DFT results

When an I atom (bonded to H, and to Ni of the surface) of intact adsorbed HI on pristine NiSi(010) in the Pnma setting with b as the smallest lattice parameter (coverage 0.89 per nm²) is calculated with r²SCAN+rVV10 (remark: the thin slab distorts; the surface is metastable, as it has a lower form; at best metastable, as a reacted form is lower), the internuclear distance of the iodine-hydrogen bond is 1.64 angstrom, the I–Ni(surf) bond length is 2.63 angstrom and the vertical position with respect to the top non-H surface atom prior to adsorption is 2.7 angstrom.